Simulation summary

LAK on r2SCAN geometries predicts that a Ga atom (bonded to 4 O; 2.69 Å from the defect) at interstitial H (charge -1; as H on metal; nearest metals Ga at 1.5 Å, Ga at 2.5 Å, Ga at 2.7 Å, In at 2.9 Å and In at 3.2 Å) in amorphous oxide with a metal composition of In:Ga:Zn = 2:3:1 (remark: such values missed their lab check; a learned potential made the glass; usually not the lowest form at this charge) has a ⁷¹Ga C_Q of 8.7 MHz.